With r2SCAN+rVV10, we obtain for the band of the Mo-O stretch of OH bonded to Mo (mixed with the motion of the slab's own bonds; one mode per cell) at the reacting site after the step O-MoCl3(OH)* + H2O → O-MoCl2(OH)2* + HCl (earlier: MoCl5 binds at O-H and loses Cl as HCl, then H2O replaces the grafted group's Cl with OH, releasing HCl) on (101)-oriented alpha-cristobalite SiO2 with 4.9 Q3 Si-OH surface sites per nm² (lateral cell size 1.6 nm²) (remark: such values missed their lab check in r2SCAN+rVV10; the product may have lower forms; less sure, as it couples to atoms that were held) a harmonic wavenumber of 682 cm-1 and a harmonic frequency of the deuterated isotopologue (D replacing H) of 674 cm-1.

Calculations on the recoil ejection of Cl from the surface of initially bare cubic TaN(100), then modified (added Cl: 5.2 per nm²) (outward normal impulse on an outermost chlorine atom bound to 1 surface tantalum atom, 0.77 nm² simulation cell at 0 K) with r²SCAN yield a Cl–Ta bond length to the surface before the recoil of 2.36 Å, a net Bader charge of the kicked chlorine atom prior to recoil of -0.60 e and an average QTAIM charge of the Ta atoms directly bonded to it before the impulse of 2.15 e.

With DD-PBE0 on HSE06 geometries, we obtain for magnesium at a substitutional site in diamond-cubic Ge [Fd-3m, No. 227] (at the measured lattice, charge -1, spin 1/2, about Cs symmetry, nucleus: Ge with 4 Ge at 2.45 Å, 3.88 Å from the atom with the most spin, mean of 2 alike) (remark: not fully relaxed; probably depends on the cell's size; sensitive to the k-mesh; the isotropic part lacks core polarization) an isotropic hyperfine coupling A_iso of the ⁷³Ge nucleus of -1.92 MHz and a ⁷³Ge dipolar hyperfine constant T (A∥ = a_iso + 2T) of -1.87 MHz.

With HSE06, we obtain for a lanthanum dopant on a hafnium site in ferroelectric orthorhombic HfO2 (charge +2, spin 3/2, about C1 symmetry, nucleus: O with 2 Hf at 2.09 to 2.10 Å, 1 O at 2.26 Å and 1 La at 2.44 Å, 4.39 Å from the atom with the most spin) (remark: a lower, rearranged state exists; the ground state is unsure; the defect's images may have set the spin's place; the electron may be partly the host's own) an atomic p spin population ρ_p (PAW sphere) of 0.389 electrons.